With r2SCAN+rVV10, we obtain for the etch step (*Si)2(*SiH)SiH + HF(g) → (*Si)2(*SiH)SiF + H2(g) (HF replacing H) on (2×1) Si(100) with H on every dimer atom, one each (cell area 1.18 nm²) a difference in zero-point energy between the transition state and the adsorbed state (TS minus adsorbed) of -0.09 eV, a zero-point correction to the apparent activation barrier, measured from the separated reactants of -0.04 eV, a zero-point vibrational energy correction to the adsorption energy before reaction of 0.05 eV and a ZPE(separated products) − ZPE(separated reactants) of -0.12 eV.
With DFT-LDA, we obtain for Y-doped wurtzite AlN with Y on 50% of cation sites (zero external stress, random alloy modelled by one Al₂₄Y₂₄N₄₈ SQS, no domain walls) (remark: the same calculation in r2SCAN+rVV10 missed its lab check) a piezoelectric charge constant d33 of 38.3 pm/V, a piezoelectric charge constant d31 of -15.2 pm/V, a piezoelectric charge constant d15 of -3.8 pm/V and an effective piezoelectric coefficient d33,f of a clamped film along c of 16.97 pm/V.
Calculations on a Ga atom (bonded to 4 O; 3.89 Å from the defect) at an O vacancy holding one H (charge -1; as H on metal; the missing O was bonded to 1 In, 1 Ga and 1 Zn; nearest metals Zn at 1.8 Å, In at 2.4 Å, Ga at 2.8 Å, In at 2.9 Å and Zn at 3.0 Å) in InGaZnO₄ in a low-density amorphous state at 5.53 g/cm³ with HSE06 on r2SCAN geometries (remark: such values missed their lab check; a learned potential made the glass; metals trap two of the electrons, and in HSE06 such forms are almost never as stable as charge +1; includes a lasting rearrangement of the glass) yield a ⁷¹Ga quadrupole coupling constant (C_Q) of -16.7 MHz.
Calculations on the reaction Ru(cod)(CO)3(g) + 19 O3(g) → Ru(s) + 11 CO2(g) + 6 H2(g) + 19 O2(g) (cod: 1,5-cyclooctadiene) with r2SCAN+rVV10//rev-vdW-DF2 (remark: this method missed its lab check, putting depositions too far uphill) yield a ΔE_elec of reaction of -71.57 eV, a reaction free energy ΔG(T = 200 °C, p_i = 1 bar for each gas) of -82.70 eV, a reaction free energy ΔG(T = 300 °C, p_i = 1 bar for each gas) of -84.85 eV and a reaction free energy ΔG(T = 400 °C, p_i = 1 bar for each gas) of -86.98 eV.
Calculations on polar orthorhombic (Pca21) HfO2 ((011) film at +3% biaxial strain, uniform polarization reversal through the tetragonal structure) with DFT-LDA (remark: the same calculation in r2SCAN+rVV10 missed its lab check; the tetragonal structure is distorted; real films switch at far lower fields) yield a theoretical intrinsic coercivity from the steepest slope of the polarization-reversal path, forward of 14.1 MV/cm and an ideal coercive field from the steepest point of the switching energy profile, backward of 14.4 MV/cm.
With PBEsol ΔSCF on r2SCAN+rVV10 geometries, we obtain for a C atom (bonded to O and Co, and to Ir of the surface) of intact adsorbed CoCp(CO)2 on p(2×2)-O/Ir(111) (0.25 ML, fcc hollow) (θ = 0.98 nm⁻²) (remark: its lab check passed, but had no case like this; partly dissociated, with a bond stretched by over 18%; at best metastable, as a reacted form is lower; a bond of the surface opens) a C 1s core-level binding energy relative to E_F (calibrated against one experimental peak) of 285.80 eV.
With DLPNO-CCSD(T)/CBS//B3LYP-D4 plus ωB97M-V/SMD solvation, we obtain for the aqueous cleavage of the Si-C bond of Si(OH)3-C≡CH (a cluster model of a low-k film, as made or after a plasma) by water (associative route in pure H₂O, 3 explicit waters in addition to the reactants) (remark: this method missed its lab check; the change with temperature is unreliable) a lg(k/s⁻¹) per bond from Eyring theory in pure H2O at 80 °C of -6.1 and a lg(k/s⁻¹) per bond from Eyring theory in pure H2O at 160 °C of -4.3.
With r2SCAN ΔSCF on r2SCAN+rVV10 geometries, we obtain for an O atom (bonded to C; O-C 1.14 Å) of intact adsorbed CoCp(CO)2 on bare CoSi2(111), ending in a Si-Co-Si trilayer (coverage 0.91 per nm²) (remark: not checked against measurements; partly dissociated, with a bond stretched by over 18%) a core-level O 1s binding-energy shift (relative to O bonded to C in gaseous CoCp(CO)2, after adding the adsorbate-free surface's work function) of -0.73 eV, an initial-state part of the O 1s shift (relative to O bonded to C in gaseous CoCp(CO)2, after adding the adsorbate-free surface's work function) of 1.53 eV and a final-state (screening) part of the O 1s shift (relative to O bonded to C in gaseous CoCp(CO)2, after adding the adsorbate-free surface's work function) of -2.26 eV.
Calculations on a freestanding (001) thin film (t = 3.06 nm) of NiSi (Pnma) (atomic layers: 44, termination: Si on Ni (both surfaces), as-cut outer layer spacing: 0.59 Å) with r2SCAN meta-GGA (remark: this method missed its lab check on elements' work functions) yield a Φ of 4.54 eV.
With r2SCAN meta-GGA, we obtain for an interstitial metal impurity, Cu, in hydrogenated amorphous Si with 10 at.% H (charge state 0, averaged over cells) (remark: a learned potential made the glass; charge or spin leaves the guest in some cells; a saddle is unconfirmed) a total spin moment at the transition state (TS) of the hop of 1 μ_B, a shortest interatomic distance to Cu at the migration transition state of 2.17 angstrom and a transition-state strain energy of the glass matrix for migration of 0.17 eV.
With PBEsol ΔSCF on r2SCAN+rVV10 geometries, we obtain for a Si atom (in Cl3H2HfO3Si; bonded to O and 3 Cl) of the adsorbed product of the step Hf-O-H* + SiCl4 → Hf-O-SiCl3* + HCl (earlier: HfCl4 binds at O-H and loses Cl as HCl, then H2O replaces the grafted group's Cl with OH, releasing HCl (three times)) on silanol-terminated SiO₂ (α-cristobalite, (101) face) with 4.9 single ≡Si–OH sites per nm² (θ = 0.61 nm⁻²) (remark: not checked against measurements; the product may have lower forms) a Si 2p3/2 core-level shift with respect to Si bound to 4 Cl atoms in gaseous SiCl₄ of -1.30 eV.
Calculations on the reaction CCHCHCHC* → CCHCHCC* + H* on IrAl(110) with non-spin-polarized r2SCAN+rVV10//rev-vdW-DF2 in VASP (remark: the same calculation in rev-vdW-DF2 missed its lab check; these minima needn't be the lowest) yield an activation barrier of the forward step, referenced to the local minimum just before the saddle point of 0.856 eV and an E_TS − E(local minimum just after the TS) of 0.674 eV.
Calculations on the gas-phase dissociative electron attachment e⁻ + RuOF → RuF⁻ + O with PBE0-D3(BJ)//ωB97X-D3(BJ) (remark: not checked against measurements; a ground state's spin is unsure) yield a reaction threshold energy from thermochemistry at 0 K of 3.64 eV.
With a collision-limit estimate on CCSD(T)//PBE0-D3(BJ), we obtain for the gas-phase reaction [Mg(SMe)2]2 → 2 Mg(SMe)2 (remark: not checked against measurements) a common logarithm of an upper bound on the high-pressure-limit rate constant in s⁻¹ at 200 °C of -3.6, a common logarithm of an upper bound on the high-pressure-limit rate constant in s⁻¹ at 300 °C of 0.4 and a common logarithm of an upper bound on the high-pressure-limit rate constant in s⁻¹ at 400 °C of 3.2.
Calculations on TiN(111), with a full layer of O in the places of the next N, after adsorbing 3.2 Cl per nm² (0.93 nm² cell) with r2SCAN+rVV10 (remark: a rebuilt layer, which a real surface needn't reach; from a provisional projection) yield an ICOHP(Cl-Ti), mean for added Cl bonded to 1 Ti of -5.12 eV and a mean Cl-Ti bond order (ICOBI) for added Cl bonded to 1 Ti of 1.05.
Calculations on the gas-phase reaction Al(CH3CH(CH2)CH3)F2 → Al(CH3)F2 + CH3CHCH2 with transition-state theory on CCSD(T)//PBE0-D3(BJ) with Lindemann falloff (remark: the same calculation in ωB97M-V missed its lab check on main-group rates) yield a log10(k/s⁻¹) at 300 °C and 100 Pa N₂ of -1.6.